An In atom (neighbours O at 2.01, 2.03, 2.07 and 2.10 Å; nearest metal Ga at 3.30 Å; 4.75 Å from the defect) at an O vacancy holding one H (charge 0; as H on metal; the missing O was bonded to 2 In and 1 Ga; nearest metals Ga at 1.7 Å, In at 2.7 Å, Zn at 3.3 Å, Ga at 3.3 Å and In at 3.4 Å) in amorphous InGaZnO4 of low density (4.75 g/cm³) was studied in r²SCAN (remark: not checked against measurements; a learned potential made the glass; this method's Ga and In couplings were 30 to 70% too small in two measured radicals; the isotropic part lacks core polarization), where its isotropic ¹¹⁵In HFCC equals 62.4 MHz, its principal ¹¹⁵In hyperfine coupling constant of least magnitude equals 61.5 MHz, its A_mid(¹¹⁵In) (hyperfine principal value of intermediate magnitude) equals 62.0 MHz and its principal ¹¹⁵In hyperfine coupling constant of greatest magnitude equals 63.6 MHz.
the reaction SiHOC(CH3)(CHC(CH3)(O))* → SiOC(CH3)(CHC(CH3)(O))* + H* on Mo(111) was studied in harmonic transition-state theory on r²SCAN+rVV10//rev-vdW-DF2 (remark: the same calculation in rev-vdW-DF2 missed its lab check on barriers; the barrier may be far too high, as the path may not begin at the reactant's lowest pose), where its 200 °C forward rate constant, log10(k/s⁻¹) equals 10.9, its 300 °C forward rate constant, log10(k/s⁻¹) equals 11.4, its 400 °C forward rate constant, log10(k/s⁻¹) equals 11.7 and its log10 of the reverse rate constant in s⁻¹ at 300 °C, per site at unit coverages equals 8.5.
The etch step (*Ge)SiF3 + F2(g) → *GeF + SiF4(g) (F2 breaking the last Si-Ge back bond; once the site has reacted with 2 F2) on Si0.5Ge0.5(100)-(2×1) slab with every dimer atom bonded to a single F (initial bond lengths at one Si site: Si–F 1.56, 1.59, 1.59 Å, Si–Ge 2.36 Å, cell area 1.22 nm²) was studied in HSE06-D3(BJ)//r²SCAN+rVV10 (remark: not checked against measurements; one random arrangement of the alloy), where its ΔE (separated reactants → separated products) equals -6.68 eV.
The reaction O-H* + SiHCl3 → O-SiHCl2* + HCl on a-SiO2 (4.1 OH/nm²) (lateral cell area: 1.45 nm²) was studied in ωB97M-V//r²SCAN+rVV10 (remark: not checked against measurements; one patch of a glass that a learned potential made; the reference surface relaxed to a lower form; the slab has a lower form), where its reaction energy from the separated reactants to the adsorbed products equals -0.70 eV, its reaction energy between isolated reactants and isolated products equals -0.34 eV and its energy cost of desorbing the volatile by-product equals 0.37 eV.